Calculated properties

lanthanum nickel arsenide LaNi4As3 (P4/mmm, no. 123)
functional: r2SCAN
width of the photon-energy range with hyperbolic dispersion: 0.00 eV
mean ε2 over 800–2500 nm (interband only, no Drude term): 32